[r2SCAN+rVV10] vacuum-separated Hf0.5Zr0.5O2 (101) slab containing 8 cation planes and constructed from the tetragonal structure (space group P42/nmc), cations ordered in alternating Hf and Zr planes, 4 H2O added to each face of the 45 Å² surface cell, Miller indices for a 3.6 × 3.6 × 5.2 Å cell (remark: not checked against measurements): average M–OH bond length for surface OH coordinated to 3 cations = 2.35 Å, ⟨q_Bader⟩ of μ_3-OH at the surface = -0.71 e, mean metal–ligand bond length of surface H2O species attached to 1 metal centre = 2.42 Å, mean Bader charge of surface μ_1-H2O = -0.02 e